Q: What does r2SCAN on r2SCAN+rVV10 geometries give for an N atom (in NH; bonded to H, and to 3 Al of the surface) of the adsorbed product of the step NH2* → NH* + H* (earlier: NH2 is adsorbed alone) on clean (111) surface of aluminum (adsorbed at a surface density of 0.91 × 10¹⁴ per cm²) (remark: the product may have lower forms)?
A: The N Bader charge (ground state) is -2.11 e, the N Bader charge (core-hole state, incl. hole charge) is -1.69 e and the adsorbate's uptake of Bader electrons in response to core ionisation (overstates the charge transfer) is 0.37.

Q: What does B2GP-PLYP-D3(BJ)//ωB97X-D3(BJ) give for gaseous Sn(Me-amd)2 (name: bis(N,N'-dimethylacetamidinato)tin) (remark: not checked against measurements)?
A: The vertical ionization energy is 7.29 eV and the IE_ad is 6.63 eV.

Task: estimate the DD-r2SCAN result for Fe on Ga's site next to a vacancy of Ga in wurtzite GaN (space group P63mc) (net spin 2 μB at charge 0 and 3 μB at charge -1) (remark: the spin is unsure; may be a broken-symmetry spin state; the carrier changes its orbital on the way; such barriers missed their lab check, and real ones can be far lower).
Answer: Marcus activation energy for electron capture by the defect in charge state 0 1.05 eV

Q: What does r2SCAN give for an O atom (bonded to 1 Ga and 3 Zn; 2.92 Å from the defect) at an O vacancy (charge 0; the missing O was bonded to 2 Ga and 1 Zn; nearest metals Ga at 1.5 Å, Ga at 1.6 Å, Zn at 2.4 Å, Ga at 3.3 Å and Zn at 3.5 Å) in amorphous In-Ga-Zn-O (In:Ga:Zn = 1:3:6) (remark: such values missed their lab check; a learned potential made the glass)?
A: The nuclear quadrupole coupling constant C_Q of ¹⁷O is 2.79 MHz and the electric field gradient asymmetry parameter is 0.83.

Q: What does HSE06 ΔSCF give for an N atom (bonded to 4 Ga at 1.93 to 1.97 Å; 3.2 Å from the defect's centre; 6.1 Å into the GaN from the interface at the N face (000-1) of GaN) at an N vacancy (charge +1; 6.2 Å into the GaN from the interface at the N face (000-1) of GaN) in a stack of pseudomorphic Al$_{0.25}$Ga$_{0.75}$N/GaN(0001) (remark: atoms' shifts narrowly missed their lab check; one small model of the interface; the alloy is an ordered stand-in)?
A: The shift in the nitrogen 1s core-electron binding energy from its mean inside the pristine GaN is 0.41 eV.

Task: estimate the r2SCAN result for a Ga atom (bonded to 5 O; 3.01 Å from the defect) at interstitial H (charge -1; as a hydroxyl; nearest metals Zn at 2.5 Å, Ga at 2.6 Å, Ga at 2.6 Å, Zn at 2.7 Å and Zn at 2.9 Å) in amorphous Ga-Zn oxide (Ga:Zn = 1:1) (remark: such values missed their lab check; a learned potential made the glass; metals trap two of the electrons).
Answer: ⁷¹Ga QCC (C_Q) 18.7 MHz and electric field gradient asymmetry parameter 0.41

Task: estimate the r2SCAN+rVV10 result for the band of the Si-O stretch of OH bonded to Si (mixed with the motion of the slab's own bonds; the lower in wavenumber of 2 such; 2 modes per cell) at the reacting site after the step O-H* + SiMe3(OMe) → O-SiMe2(OMe)* + CH4 on (101)-oriented alpha-cristobalite SiO$_2$ with 4.9 Q3 Si-OH surface sites per nm² (A$_{cell}$ = 1.6 nm²) (remark: not checked against measurements; the product may have lower forms).
Answer: infrared intensity I$_⊥$ (per cell, field perpendicular to the surface plane) 210 km/mol

Q: What does ωB97M-V/SMD//B3LYP-D4 with no outer waters give for the [Rh(C$_2$H$_3$N$_3$)(H$_2$O)$_5$]³⁺ complex in water (octahedral, singlet, ligand bound by 1 ring N, protonated at ring N; ligand, in any protonation state: 1,2,4-triazole)?
A: The ε$_{HOMO}$ is -10.959 eV, the E$_{LUMO}$ (possibly a diffuse state) is -0.722 eV, the continuum solvation free energy ΔG$_{solv}$ is -1790.8 kJ mol⁻¹ and the total dipole moment (COM origin) is 4.41 D.